Computed values

With DFT-PBEsol, we obtain for Ti$_3$ZrC$_2$S$_2$ (P3m1, no. 156) an elastic constant C33 of 367.3 GPa, an elastic constant C44 of 170.2 GPa, a Poisson's ratio (Hill average) of 0.205, a longitudinal speed of sound in a polycrystal of 8.479 km/s, a transverse speed of sound in a polycrystal of 5.164 km/s and an elastic Debye temperature of 725.4 K.
Calculations on FeNaP (P4/nmm, no. 129) with DFT-PBEsol yield an elastic constant C33 of 47.06 GPa, an elastic constant C44 of 33.34 GPa, a Poisson's ratio (Hill average) of 0.194, a longitudinal speed of sound in a polycrystal of 5.365 km/s, a transverse speed of sound in a polycrystal of 3.307 km/s and an elastic Debye temperature of 433.7 K.
With DFT-PBEsol, we obtain for ordered Hf$_{0.5}$Ti$_{0.5}$N (P6$_3$/mmc, no. 194) an elastic constant C33 of 551.2 GPa, an elastic constant C44 of 178.2 GPa, a Poisson's ratio (Hill average) of 0.221, a longitudinal speed of sound in a polycrystal of 7.197 km/s, a transverse speed of sound in a polycrystal of 4.306 km/s and an elastic Debye temperature of 648.7 K.
With DFT-PBEsol, we obtain for Sc2LiAl2 (P4/mbm) an elastic constant C33 of 103.8 GPa, an elastic constant C44 of 65.01 GPa, a highest zone-centre vibration of the computed cell of 438.8 cm⁻¹, a Poisson's ratio (Hill average) of 0.267, a longitudinal speed of sound in a polycrystal of 6.446 km/s and a transverse speed of sound in a polycrystal of 3.636 km/s.